r²SCAN predicts that Au dissolved in TiN (titanium nitride) (Fm-3m, #225) (chemical potentials bounded by the elemental phases or spontaneous vacancy formation, competing compounds not considered) (remark: this method missed its lab check) has an activation energy for N-vacancy-mediated diffusion at equilibrium under Ti-rich conditions, referenced to the most stable site of 3.47 eV and an equilibrium activation energy Q for diffusion via N vacancies in the N-rich limit, measured from its lowest-energy site of 7.99 eV.